Computed values

Sc2 Se2 Te1 in Fddd, #70 by r²SCAN+rVV10 -> density 4.81 g/cm³, energy above competing phases 16 meV/atom, cohesive energy 5.05 eV/atom
titanium tantalum carbide (Ti$_4$TaC$_4$) in I4/m, #87 by DFT-r2SCAN -> density 6.78 g/cm³, energy above competing phases 55 meV/atom, cohesive energy 7.25 eV/atom, states at Fermi level 0.43 per eV per atom
Mg6 O8 Si1 in Fm-3m, #225 by DFT-r2SCAN -> density 3.50 g/cm³, energy above competing phases 45 meV/atom, cohesive energy 5.49 eV/atom
Sm-Lu compound Sm$_3$Lu in P6$_3$/mmc, #194 by DFT-r2SCAN -> density 7.80 g/cm³, states at Fermi level 1.22 per eV per atom
potassium magnesium hydride (K$_3$Mg$_2$H$_7$) in I4/mmm, #139 by DFT-r2SCAN -> density 1.67 g/cm³, energy above competing phases 0 meV/atom, cohesive energy 2.22 eV/atom
lithium zirconium oxide (Li$_6$Zr$_2$O$_7$) in C2/c, #15 by DFT-r2SCAN -> density 3.57 g/cm³, energy above competing phases -14 meV/atom, cohesive energy 5.49 eV/atom
Au-Zn-Al compound Au$_7$ZnAl$_2$ in I4/mmm, #139 by DFT-r2SCAN -> density 14.07 g/cm³, energy above competing phases 19 meV/atom, cohesive energy 3.47 eV/atom, states at Fermi level 0.29 per eV per atom
AuSc3O6 in P-1 by DFT-r2SCAN -> density 6.20 g/cm³, energy above competing phases 20 meV/atom, cohesive energy 6.17 eV/atom